Calculated properties

DD-RSH-CAM gives the V_O defect in B6F2Li2O9 (Cc) (site 4a at 0.25 0.31 0.57) a (2+/0) charge transition level above the VBM of 5.99 eV and a (2+/0) charge transition level below the CBM of 5.31 eV. r2SCAN predicts that the (101) dicobalt boride surface (I4/mcm) (Co-terminated, with B beneath) has an azimuthally averaged tensile surface stress of 2.5 N/m.